We ran rVV10 on BiF8MgSb in Cm, no. 8 and found that its mean atomic volume is 14 Å³ per atom.
We ran MACE-MPA-0 (machine-learned potential) on AsTiZr in I4/mmm, no. 139 (at 10 GPa) and found that its mean atomic volume is 17 Å³ per atom.
When Rb2SF4Cl2 in I4/m is calculated with GGA-PBEsol, the mean atomic volume is 24 Å³ per atom.
We ran SevenNet-0 (machine-learned potential) on BaPbCl4 in P4/mmm and found that its mean atomic volume is 32 Å³ per atom.
We ran GGA-PBEsol on C2Hf3Si2Ti in P3m1, no. 156 and found that its mean atomic volume is 15 Å³ per atom.
We ran r²SCAN on ZrPtZn in P-62m and found that its mean atomic volume is 17 Å³ per atom.
When Cl6Fr2In3Tl in Amm2, no. 38 is calculated with r²SCAN (remark: doubtful: the cells may differ in a second way, such as a distortion that only some of them made, so their differences needn't come from the stated change), the mean atomic volume is 38 Å³ per atom.
We ran BEEF-vdW on CdMg3O4 in Cmmm and found that its mean atomic volume is 11 Å³ per atom.
We ran HISS on CdHg3Se4 in I-42m, no. 121 and found that its mean atomic volume is 29 Å³ per atom.
We ran HSE on Al3CuGaInSe8 in R3m, no. 160 and found that its mean atomic volume is 22 Å³ per atom.
When Al8PdPt3 in Pm-3m, no. 221 is calculated with EAM (force field), the mean atomic volume is 17 Å³ per atom.
When FeRuTaZn in Imm2, no. 44 is calculated with PET-OMat-S (machine-learned potential), the mean atomic volume is 14 Å³ per atom.